First-principles data

DFT (r2SCAN) run on Sm3Bi in I-4 finished: formation energy = -0.56 eV per atom
DFT (r2SCAN) run on AlSiP3 in Pnma finished: formation energy = -0.38 eV per atom
DFT (r2SCAN) run on Tc-Mn-Sn compound Tc2MnSn in Fm-3m finished: formation energy = 0.00 eV per atom
DFT (r2SCAN) run on manganese arsenide MnAs in P63/mmc finished: formation energy = -0.31 eV per atom [lab value: MnAs (NiAs type, P63/mmc): formation enthalpy -57.7 kJ/mol (298 K)]
DFT (r2SCAN) run on ordered Sn0.25Si0.75S2 in P-4 finished: formation energy = -0.66 eV per atom
r²SCAN+rVV10 run on Ru3As4Te2 in Pnnm finished: formation energy = -0.42 eV per atom
DFT (PBE) run on potassium chromium oxide KCr2O4 in P21/m finished: formation energy = -1.95 eV per atom
DFT (r2SCAN) run on TiCoH5 in Imm2 finished: formation energy = -0.09 eV per atom